Simulation summary

amorphous Ta2O5 with 4.7 OH per nm², reaction O-H* + Hf(NMe2)4 → O-Hf(NMe2)3* + HNMe2 (Hf(NMe2)4 = tetrakis(dimethylamido)hafnium) at a full inhibitor layer of acetylacetone (enol) (bound by Hacac + OH* → C5H7O2* + H2O; 3.1 per nm²), 1.27 nm² cell / optB88-vdW//r²SCAN+rVV10 (remark: not checked against measurements; one patch of a glass that a learned potential made; the separated products may be too high; the slab has a lower form) / reaction energy (from the separated reactants to the separated products): -1.81 eV
NHNH* → NHN* + H* on Cu(111) / rev-vdW-DF2 (remark: not checked against measurements) / reaction energy (each species adsorbed separately): 0.37 eV
OH-terminated amorphous SiO<sub>2</sub> (4.1 OH nm⁻²), reaction O-H* + RuCp2 → O-Ru(C5H5)* + CpH (RuCp2 = bis(cyclopentadienyl)ruthenium) at a full inhibitor layer of butylphosphonic acid (bound by BuPO3H2 + OH* → PC4H10O3* + H2O; 3.4 per nm²), less one molecule per cell,, lateral cell area: 1.45 nm² / ωB97M-V//r²SCAN+rVV10 (remark: not checked against measurements; one patch of a glass that a learned potential made; the slab has a lower form) / reaction energy (from the separated reactants to the adsorbed products): 0.72 eV
splitting of surface-bound Ta(NH<sub>3</sub>)Br into surface-bound TaBr and NH<sub>3</sub> on the nitrogen-terminated (10-11) face of the epsilon phase of TaN / rev-vdW-DF2 (remark: this method puts whole depositions too far uphill) / reaction energy (each species adsorbed separately): -0.38 eV
clean GaAs(001)-c(4×4)β, strained by +3.0% in its plane, reaction 2 As (top layer) → As2(g) + a dimer vacancy (desorption of a group V dimer) at the two atoms of one dimer (bare As and bare As), dimer in the middle position of its block, in-plane cell area 1.35 nm² / HSE06-D3(BJ)//r²SCAN+rVV10 (remark: not checked against measurements; for the first to leave a perfect terrace) / reaction energy (to the separated products): 4.95 eV
reaction Al(Me-amd)(C2H5)2* → Al(C2H5)2* + Me-amd* on Al-terminated θ-CuAl2(001), Me-amd: N,N'-dimethylacetamidinate / rev-vdW-DF2 (remark: this method puts whole depositions too far uphill) / reaction energy (each species adsorbed separately): 0.21 eV
the reaction cyclo[CCCHCHCHCH]* + O* → cyclo[CCCCHCHCH]* + OH* on Rh(211) / rev-vdW-DF2 (remark: not checked against measurements) / reaction energy (each species adsorbed separately): 0.19 eV
WOF<sub>2</sub>* → WF<sub>2</sub>* + O* on W(110) / rev-vdW-DF2 (remark: this method puts whole depositions too far uphill) / reaction energy (each species adsorbed separately): -0.64 eV
bare Ru(0001), reaction RuO4 → RuO4* (between the inhibitors) at a full inhibitor layer of butanal (bound by butanal → C4H7O* + ½ H2; 3.8 per nm²), 1.57 nm² cell / rev-vdW-DF2//r²SCAN+rVV10 (remark: not checked against measurements; the inhibitors move aside, over an unknown barrier) / reaction energy (from the separated reactants to the adsorbed products): -3.04 eV
the reaction cyclo[CH(SiI)CHCHCHCH]* → cyclo[CH(Si)CHCHCHCH]* + I* on Sc/Si-terminated ScSi(010) (axes c < a < b) / r²SCAN+rVV10//rev-vdW-DF2 (remark: not checked against measurements; the program warned about an electronic state) / reaction energy (each species adsorbed separately): -1.88 eV
elementary step OSiO* + * → SiO* + O* on tetragonal WSi<sub>2</sub>(112) with Si termination / optB88-vdW//rev-vdW-DF2 (remark: not checked against measurements; the surface itself rearranges) / reaction energy (each species adsorbed separately): 0.68 eV
O-terminated TiN(111) with 1 ML O on the sites of the next N layer and H on 1/3 of the O atoms, reaction OH* + AcOH → OAc* + H2O (AcOH = acetic acid), lateral cell area: 0.93 nm² / optB88-vdW//r²SCAN+rVV10 (remark: not checked against measurements) / reaction energy (from the separated reactants to the adsorbed products): -0.67 eV / reaction energy (from the separated reactants to the separated products): 0.11 eV / desorption energy of the gaseous product: 0.77 eV
Si(100)-(2×1), with one H on each dimer atom, reaction GeH4 → GeH3* + H* (opening one of the surface's Si-Si bonds), 1.18 nm² cell / r²SCAN+rVV10 (remark: not checked against measurements) / reaction energy (from the separated reactants to the adsorbed products): -0.29 eV
Si<sub>3</sub>N<sub>4</sub> (amorphous, surface NH<sub>2</sub>: 4.3 nm⁻², surface NH: 4.3 nm⁻²), etch step (*N)3Si(NH2) + HF(g) → (*N)2SiF(NH2) + *NH (HF breaking the Si-N back bond), four-coordinate Si site, Si-N = 1.72/1.75/1.77/1.77 Å in the initial state, 1.77 Å bond dissociates, 1.16 nm² periodic cell / RPBE//r²SCAN+rVV10 (remark: not checked against measurements; its edge-sharing tetrahedra may be unusually reactive; one patch of a glass that a learned potential made; one site of one small amorphous model; the surface is metastable, as it has a lower form) / reaction energy (from the separated reactants to the product): -0.61 eV
reaction cyclo[C(CH2CH3)(Si)CHCHCHCH]* → (EtCp)* + Si* on Ru/Si-terminated CsCl-type RuSi(110) / rev-vdW-DF2 (remark: not checked against measurements) / reaction energy (each species adsorbed separately): 0.14 eV
the reaction Ta(C2H5)I4* + H* → TaI4* + C2H6* on Al-terminated Al3Ta(110) / optB88-vdW//rev-vdW-DF2 (remark: this method puts whole depositions too far uphill) / reaction energy (each species adsorbed separately): -1.61 eV